Q: What does r²SCAN give for scandium trialuminide [Pm3̄m] (L12 structure, in tension along [100], other stresses relaxed) (remark: this method missed its lab check; in r2SCAN an instability sets in before the peak)?
A: The tensile σ_ideal (first true-stress peak) is 19.4 GPa and the theoretical strength as a fraction of the modulus of elasticity E is 0.100.

Q: What does GGA-PBEsol give for an ordered alloy with Sc substituting for 1 of 8 Al atoms in aluminium nitride [P6₃mc] (wurtzite structure, neutral Al7ScN8 cell of symmetry P3m1, in tension along [0001], other stresses relaxed) (remark: not checked against measurements; earlier instabilities weren't tested)?
A: The tensile σ_ideal (first true-stress peak) is 35.5 GPa, the engineering tensile strain at peak stress is 16 % and the change in ideal tensile strength relative to the pure host is -13.6 %.

Task: estimate the GGA-PBEsol result for an ordered alloy with As substituting for 1 of 32 Si atoms in elemental silicon [Fd3̄m] (neutral Si31As cell of symmetry I-43m, in tension along [111], other stresses relaxed) (remark: not checked against measurements; earlier instabilities weren't tested).
Answer: tensile σ_ideal (first true-stress peak) 18.4 GPa, engineering tensile strain at peak stress 17.5 % and change in ideal tensile strength relative to the pure host -8.9 %

Task: estimate the RPBE result for an ordered alloy with Sb substituting for 1 of 4 As atoms in gallium monoarsenide [F4̄3m] (neutral Ga4As3Sb cell of symmetry P-43m, in tension along [111], other stresses relaxed) (remark: not checked against measurements; earlier instabilities weren't tested).
Answer: tensile σ_ideal (first true-stress peak) 8.49 GPa, engineering tensile strain at peak stress 13.5 % and change in ideal tensile strength relative to the pure host -11.3 %

Task: estimate the r²SCAN result for the Σ5 (310)[001] symmetric tilt grain boundary in fcc Cu (pulled along its normal at 0 K with the lateral lattice held, 40-site bicrystal 3.6 Å across at its narrowest with boundaries 12 Å apart, 450 eV cutoff) (remark: not checked against measurements; usually a few % past an instability).
Answer: ideal tensile strength (maximum normal stress) 17.5 GPa

Task: estimate the GGA-PBEsol result for elemental ruthenium [Fm3̄m] (in tension along [100], other stresses relaxed) (remark: the same calculation in r2SCAN missed its lab check; in r2SCAN an instability sets in before the peak).
Answer: tensile σ_ideal (first true-stress peak) 51.6 GPa

Task: estimate the RPBE result for elemental rhodium [Fm3̄m] (in tension along [100], other stresses relaxed) (remark: the same calculation in r2SCAN missed its lab check; in r2SCAN an instability sets in before the peak).
Answer: tensile σ_ideal (first true-stress peak) 32.2 GPa

Q: What does RPBE give for lanthanum sesquioxide [P3̄m1] (A-type structure, in tension along [0001], other stresses relaxed) (remark: the same calculation in r2SCAN missed its lab check)?
A: The tensile σ_ideal (first true-stress peak) is 7.17 GPa.

Task: estimate the RPBE result for Zr substituting for Al at the Σ9 (221)[1-10] symmetric tilt grain boundary in CsCl-type NiAl (one Zr atom per 0.25 nm² of boundary, pulled along its normal at 0 K with the lateral lattice held, 56-site bicrystal 4.0 Å across at its narrowest with boundaries 14 Å apart) (remark: not checked against measurements; a lower structure of the boundary may exist; usually a few % past an instability).
Answer: ideal tensile strength (maximum normal stress) 18.7 GPa

Q: What does HSE06 on r²SCAN geometries give for carbon [Fd3̄m] (under a constant hydrostatic tension of 2 GPa, in tension along [100], other stresses relaxed, stress and strain counted from the hydrostatic state) (remark: not checked against measurements)?
A: The estimated ideal tensile strength σ_ideal at the r2SCAN peak-stress strain is 223.3 GPa.

Q: What does r²SCAN give for an ordered alloy with In substituting for 1 of 4 Ga atoms in gallium mononitride [P6₃mc] (wurtzite structure, neutral Ga3InN4 cell of symmetry P3m1, In fills whole (0001) planes, in tension along [0001], other stresses relaxed) (remark: not checked against measurements; earlier instabilities weren't tested)?
A: The tensile σ_ideal (first true-stress peak) is 32.0 GPa, the engineering tensile strain at peak stress is 14 % and the change in ideal tensile strength relative to the pure host is -7.5 %.

Q: What does r²SCAN give for nickel monosilicide [Pnma] (MnP-type structure, axes b < a < c, in tension along [110], other stresses relaxed) (remark: this method missed its lab check; the structure may change to another form before the highest stress; not well converged with the k-mesh, so an early peak may not be real)?
A: The tensile σ_ideal (first true-stress peak) is 20.2 GPa and the theoretical strength as a fraction of the modulus of elasticity E is 0.065.

Q: What does RPBE give for the Σ3 (111)[1-10] symmetric tilt grain boundary in bcc Mo (pulled along its normal at 0 K with the lateral lattice held, 30-site bicrystal 4.5 Å across at its narrowest with boundaries 14 Å apart, 450 eV cutoff) (remark: not checked against measurements; usually a few % past an instability)?
A: The ideal tensile strength (maximum normal stress) is 33.9 GPa.

Task: estimate the GGA-PBEsol result for SiC [P63mc] (4H polytype, in tension along [10-11], other stresses relaxed) (remark: the same calculation in r2SCAN missed its lab check).
Answer: tensile σ_ideal (first true-stress peak) 52.5 GPa

Q: What does r²SCAN give for indium monophosphide [F4̄3m] (in tension along [210], other stresses relaxed) (remark: this method missed its lab check)?
A: The tensile σ_ideal (first true-stress peak) is 12.5 GPa and the theoretical strength as a fraction of the modulus of elasticity E is 0.162.

Q: What does RPBE give for Ta [Im-3m] (in tension along [211], other stresses relaxed) (remark: the same calculation in r2SCAN missed its lab check)?
A: The tensile σ_ideal (first true-stress peak) is 13.9 GPa.